Computed values

compound & symmetry & case & functional & remark & result \\
\hline
pristine monoclinic HfO$_2$($\bar{1}$11) & - & surface O atom (bonded to 2 Hf, and to Hf of the adsorbate; 0.1 Å above the adsorbate-free surface's top heavy atom) beside intact adsorbed Hf(NMe2)4, at a coverage of 0.76/nm² & r2SCAN on r2SCAN+rVV10 geometries & - & Bader charge on O in the ground state -1.31 e; Bader charge of O with the core hole (hole charge included) -0.79 e \\
Al$_2$O$_3$ (amorphous, 7.2 surface F per nm²) & - & O atom (bonded to C) of intact adsorbed CoCp(CO)2, at a coverage of 0.90/nm² & r2SCAN on r2SCAN+rVV10 geometries & one small patch, and a learned potential made the glass; the surface is metastable, as it has a lower form; a bond of the surface opens & Bader charge on O in the ground state -1.15 e; Bader charge of O with the core hole (hole charge included) -0.68 e; Bader electron gain ΔN of the adsorbate in response to core ionization (overestimates the transferred charge) 0.06 \\
low quartz (silicon(IV) oxide) & - & complex of a S atom occupying an O lattice site and a C atom occupying a Si lattice site (SO–CSi), q = 0 & DFT-r2SCAN & - & mean Bader charge on 2 O atoms at 1.9 Å from the defect centre -1.39 e; q$_{Bader}$(O) for one atom 2.0 Å from the defect center -1.39 e; q$_{Bader}$(Si) for one atom 2.6 Å from the defect center 3.11 e; q$_{Bader}$(Si) for one atom 2.9 Å from the defect center 3.23 e; q$_{Bader}$(Si) for one atom 3.1 Å from the defect center 3.23 e; q$_{Bader}$(O) for one atom 3.2 Å from the defect center -1.62 e \\
indium gallium zinc oxide (InGaZnO$_4$) & P2/m, No. 10 & Pt atom occupying a Ga lattice site (PtGa), Ga and Zn ordered in rows, charge -1, atom: O with 1 Ga at 1.81 Å, 2 Zn at 1.98 to 2.23 Å and 1 Pt at 2.03 Å, 2.0 Å from the defect & DFT-r2SCAN & - & ground-state Bader charge of O -1.18 e; shift in the QTAIM atomic charge of O from its value in the defect-free crystal 0.12 e \\